DFT results

| compound | space group | case | experiment | functional | remark | result |
|---|---|---|---|---|---|---|
| La7RuPdTe2 | Cm, No. 8 | - | - | DFT-LDA | - | lattice constant a 18.79 Å; b lattice parameter 4.004 Å; lattice parameter c 9.787 Å |
| Ag3Cu3In2 | Pmm2, No. 25 | magnesium-on-indium substitution (Mg_In) (next to 4 Ag, 2 Cu and 6 In), doped with 12.5% magnesium | - | GGA-PBEsol | - | density of states within about 0.4 eV of the Fermi energy 0.294 states/eV per atom |
| ordered In0.5Al0.5P0.5Sb0.5 | R3m, No. 160 | (11-20) surface, t_film = 4.3 Å | - | r²SCAN+D3(BJ) | - | VBM depth below vacuum 5.5 eV |
| Si2CGe | Pmn21 | (100) surface, 8.5 Å film | - | GGA-PBEsol | - | theoretical minimum direct band gap 0.708 eV |
| Zn4Se3S | P-43m | - | - | DFT-LDA | - | highest Γ-point phonon frequency of the simulation cell 298.7 cm⁻¹; enthalpy of mixing ΔH_mix from the F-43m end members ZnS and ZnSe 7.452 meV/atom |
| MgHg2S3 | P3m1, No. 156 | (11-20) surface, t_film = 4.1 Å | - | r²SCAN | - | theoretical minimum direct band gap 2.167 eV |
| NaLaZn2Cd2P4 | Pm, No. 6 | - | - | PET-MAD-S 1.6 (machine-learned potential) | - | G_VRH 28.33 GPa; polycrystalline Young's modulus (Hill) 73.20 GPa; highest Γ-point phonon frequency of the simulation cell 333.0 cm⁻¹; enthalpy of mixing ΔH_mix from the P2/m end members NaLaCd4P4 and NaLaZn4P4 36.93 meV/atom |
| Zr2SnPtSe8 | - | 2D sheet | - | SCAN | doubtful: it includes the strain energy of another functional's geometry | formation energy per atom -0.9 eV per atom |
| ThHg2 | - | (11-20)-oriented slab, around 7 angstroms thick, outermost mercury swapped out for zinc | - | r²SCAN+SOC | - | density of states within about 0.2 eV of the Fermi energy 0.961 states/eV per atom |
| δ′-NbN | P63/mmc | - | NbN (phase not stated): formation enthalpy = -59 kcal/mol (298 K) | GGA-PBE | - | formation energy per atom -1.2 eV per atom |
| rutile TiO2 | - | (001) surface, t_film = 4.4 Å | TiO2 (rutile, P42/mnm): mean surface energy = 2.2 J/m² (anhydrous surface) | GGA-PBE | doubtful: it includes the strain energy of another functional's geometry | E_surf 1.9 J/m2 |
| Al | R-3m | (10-11) surface, 5.8 Å film | - | GGA-PBEsol | - | density of states within about 0.2 eV of the Fermi energy 0.659 states/eV per atom |
| A15 Nb3Ge | - | arsenic-on-germanium substitution (As_Ge), 1/8 substitution | - | PET-MAD-S 1.6 (machine-learned potential) | - | substitution energy -0.5 eV |
| CuTe | - | neutral Te-on-Cu antisite in a sheet, 32-atom cell | - | GGA-PBE | - | density of states within about 0.4 eV of the Fermi energy 0.489 states/eV per atom |
| WRuO4 | Cmmm, No. 65 | - | - | GGA-PBE | - | formation energy per atom -1.5 eV per atom |
| MoW2S6 | - | neutral sulfur on the molybdenum site (S_Mo) in a sheet, 36 atoms per supercell | - | PBE+rVV10L | - | EA 4.8 eV |
| Ge3Si3N8 | Pm | neutral N vacancy (site 4 of 8), 28-atom cell, from the pure elements | - | r²SCAN | doubtful: it includes the strain energy of another functional's geometry | defect formation enthalpy ΔH_f 4.9 eV |
| Al4Ga2NP2As3 | Cm, No. 8 | - | - | HSE | - | theoretical bandgap energy 0.7 eV |
| YSc2N3 | C2/m, No. 12 | - | - | HSE | - | theoretical largest gap near E_F 1.010 eV; theoretical E_LUMO − E_HOMO 1.010 eV |
| VMoN2 | P6_3/mmc, No. 194 | neutral vacant nitrogen site (Va_N), 32 atoms per supercell | - | DFT-LDA | - | density of states within about 0.4 eV of the Fermi energy 0.465 states/eV per atom |
| In4GaAlP6 | Pm, No. 6 | arsenic-on-phosphorus substitution (As_P) (next to 2 Ga and 2 In), 1/12 substitution | - | PW91 | - | theoretical largest gap near E_F 0.840 eV; theoretical E_LUMO − E_HOMO 0.840 eV |
| fergusonite YNbO4 | C2/c, No. 15 | (010) surface, t_film = 10.9 Å | - | GGA-PBEsol | - | EA 3.7 eV |
| Ge3N4 | P31c | S substituting for N (site 3 of 4), 1 in 16 | - | GGA-PBE | doubtful: it includes the strain energy of another functional's geometry | substitution energy 2.3 eV |
| ordered H2Cd0.5Zn0.5O2 | P2/m, No. 10 | 2D sheet, 2-layer slab | - | rev-vdW-DF2 | - | energy of cleavage 0.5 J/m2 |
| ordered Zr0.5Ti0.5O2 | Pmma, No. 51 | (100) surface, t_film = 3.9 Å | - | GGA-PBE | - | VBM depth below vacuum 6.9 eV |
| tetragonal scheelite BiVO4 | I41/a | (001) surface, 5.8 Å film | - | GGA-PBEsol | - | VBM depth below vacuum 7.3 eV |
| costibite CoSbS | Pmn2_1, No. 31 | (010) surface, t_film = 9.7 Å | - | GGA-PBE | - | work function 4.3 eV |
| alpha-SnO | P4/nmm | sheet, 1 layer | SnO (P4/nmm): electron affinity = 3.8 eV (printed film about 4 nm thick, UPS) | PBE+D3(BJ) | - | EA 2.4 eV |
| Al2PAs | Pmc21 | - | - | PW91 | - | theoretical bandgap energy 1.8 eV |
| ordered Sn0.25Si0.25Ge0.5O2 | P-1, No. 2 | - | - | r²SCAN | doubtful: it includes the strain energy of another functional's geometry | enthalpy of mixing ΔH_mix from the P21/c end members SnGeO4 and SiGeO4 -15.30 meV/atom |
| RuCoGaAl | P4mm, No. 99 | (110) surface, t_film = 8.4 Å | - | SevenNet-0 (machine-learned potential) | - | E_surf 1.9 J/m2 |
| GeSi3 | C2 | Sb substituting for Ge, 25% Sb | - | GGA-PBE | - | density of states within about 0.4 eV of the Fermi energy 0.251 states/eV per atom |